Computed values

formula; symmetry; functional; mean distance from the Sb site to its 3 nearest neighbours [Å]
BaAs2Sb; C2/m; r2SCAN; 2.678